First-principles data

| Compound | Space group | Method | Remark | Bulk over shear modulus | Longitudinal sound speed [km/s] | Transverse sound speed [km/s] | Mean sound speed [km/s] | Debye temperature [K] | Minimum lattice thermal conductivity [W/(m K)] |
|---|---|---|---|---|---|---|---|---|---|
| Y2Co3Ga | P63/mmc, No. 194 | r2SCAN meta-GGA | metallic, and in good metals electrons carry most of the heat | 2.24 | 4.78 | 2.53 | 2.82 | 330 | 0.84 |
| Al2Sn(BO3)2F2 | I41/amd, No. 141 | r2SCAN meta-GGA | - | 1.70 | 6.63 | 3.81 | 4.23 | 523 | 1.4 |
| Ag2Cr2O7 | C2/m | r2SCAN meta-GGA | - | 3.36 | 4.05 | 1.87 | 2.11 | 258 | 0.73 |
| YCu4Si3 | P4/mmm, No. 123 | r2SCAN meta-GGA | metallic, and in good metals electrons carry most of the heat | 1.96 | 5.97 | 3.29 | 3.67 | 444 | 1.2 |
| CsSmO2 | P63/mmc, No. 194 | r2SCAN meta-GGA | - | 2.03 | 4.47 | 2.44 | 2.72 | 300 | 0.72 |
| HfZrTiNi2Pd2As4 | Pm, No. 6 | r2SCAN meta-GGA | metallic, and in good metals electrons carry most of the heat | 2.16 | 5.14 | 2.75 | 3.07 | 359 | 0.91 |
| ScS | P63/mmc, No. 194 | r2SCAN meta-GGA | metallic, and in good metals electrons carry most of the heat | 1.75 | 7.17 | 4.08 | 4.54 | 517 | 1.2 |
| SrLa2Pd2 | P4/mbm, No. 127 | r2SCAN meta-GGA | metallic, and in good metals electrons carry most of the heat | 6.76 | 2.97 | 1.04 | 1.19 | 116 | 0.30 |
| CaCoGa5 | P4/mmm, No. 123 | r2SCAN meta-GGA | metallic, and in good metals electrons carry most of the heat | 1.43 | 4.92 | 2.96 | 3.27 | 378 | 0.91 |
| Ta8NbMo2 | C2/m | r2SCAN meta-GGA | metallic, and in good metals electrons carry most of the heat | 3.11 | 4.49 | 2.13 | 2.40 | 275 | 0.72 |
| La6FeIn2 | I4/mmm, No. 139 | r2SCAN meta-GGA | metallic, and in good metals electrons carry most of the heat | 1.75 | 3.09 | 1.76 | 1.96 | 184 | 0.37 |
| La4NiZn3 | P4/mmm, No. 123 | r2SCAN meta-GGA | metallic, and in good metals electrons carry most of the heat | 3.88 | 3.27 | 1.43 | 1.62 | 164 | 0.40 |
| Ni5Te2O12 | C2, No. 5 | r²SCAN+U | - | 1.81 | 6.00 | 3.39 | 3.77 | 500 | 1.4 |
| CaRuO4 | P-1, No. 2 | r2SCAN meta-GGA | - | 2.07 | 5.56 | 3.02 | 3.37 | 429 | 1.2 |
| AgPSe4 | P-1, No. 2 | r²SCAN+rVV10 | - | 2.03 | 2.34 | 1.27 | 1.42 | 139 | 0.29 |
| CsCl-type CaTl | Pm-3m | r2SCAN meta-GGA | metallic, and in good metals electrons carry most of the heat | 1.85 | 3.00 | 1.68 | 1.87 | 182 | 0.38 |